{"formula": "1L-PtSe₂/antimony(0001) interface", "xc": "r2SCAN+rVV10 with HSE06 band edges", "remark": "this method failed a lab check: a barrier's change between two contacts, against spectra", "electron barrier [eV]": 0.414, "hole barrier [eV]": 1.33}